First-principles data

amorphous HfO2 with 6.7 F per nm², reaction MoCl5 → MoCl4* + Cl* at a full inhibitor layer of (dimethylamino)trimethylsilane (bound by SiMe3(NMe2) + F* → C2H6N* + SiC3H9F; 2.5 per nm²), 1.19 nm² cell, gas at 10 Pa
functional: transition-state theory on HSE06-D3(BJ)//r2SCAN+rVV10
remark: not checked against measurements; a surface atom is drawn up, over an unknown barrier; one patch of a glass that a learned potential made; the product can fall back, so it assumes a further step that takes 1 s; the slab has a lower form; with estimated vibrations
log10 of the net rate per site in s⁻¹, ignoring competing reactions (250 °C): 0.8
log10 of the net rate per site in s⁻¹, ignoring competing reactions (400 °C): -0.3
log10 of the net rate per site in s⁻¹, ignoring competing reactions (550 °C): -2.5